HISS run on rhombohedral La2 P1 Pd6(0001) slab [R-3m], 22.6 Å slab (remark: doubtful: it includes the strain energy of another functional's geometry) finished: surface energy = 0.9 J/m2